First-principles data

tetragonal gamma-LiAlO₂ by DFT (r2SCAN) (remark: the crystal is unstable) -> energy to give off solid Li2O 0.98 eV per formula unit
α-LiGaO2 (space group R-3m) by DFT (r2SCAN) (remark: the crystal is unstable) -> energy to give off solid Li2O 0.79 eV per formula unit